Calculated properties

[PET-MAD-S 1.6 (machine-learned potential)] BrClI4Rb2W (space group I4mm, #107): highest zone-center phonon frequency of the computed cell = 313.9 1/cm